{"compound": "AgInGeSe₄", "space_group": "I4̄, No. 82", "method": "r2SCAN+rVV10", "net magnetic moment μ [μ_B/atom]": 0.00}
{"compound": "Hg₃In₂Se₆", "space_group": "C2, No. 5", "method": "optB86b-vdW", "net magnetic moment μ [μ_B/atom]": 0.00}
{"compound": "SmCuGe", "space_group": "P6₃/mmc, No. 194", "method": "r2SCAN", "remark": "4f moments left out", "net magnetic moment μ [μ_B/atom]": 0.00}
{"compound": "Ba₂AuBi₄", "space_group": "Amm2, No. 38", "method": "PBE", "net magnetic moment μ [μ_B/atom]": 0.00}